Computed values

PBEsol predicts that monoclinic In2ZnSeS3 in Cm, No. 8 has a hole mass (harmonic mean over directions) of 0.369 m_e, a shear modulus (Hill average) of 21.95 GPa, a Young's modulus (Hill average) of 56.08 GPa, a highest zone-centre vibration of the computed cell of 315.5 cm⁻¹, an energy of mixing from ZnIn2Se4 and ZnIn2S4 in the P-42m structure of 1.947 meV/atom and a Poisson's ratio (Hill average) of 0.277.

HSE06+D3(BJ) gives As substituting for Sb (site 1 of 3) in SbTe in P-3m1 (1 in 24) a theoretical gap between filled and empty levels of 0.097 eV.

HSE06+D3 gives a freestanding sheet of rhombohedral zirconium(IV) sulfide in R-3m, No. 166 (2L) a theoretical band gap of 1.90 eV. As measured, bulk ZrS2 (P-3m1) has a band gap of 1.82 eV.

HSE12s predicts that the (110) face of tetragonal Al5Ni2Co2Ru in P4mm, No. 99 (8.2 Å slab) has a magnetic moment of 0.34 μB/atom.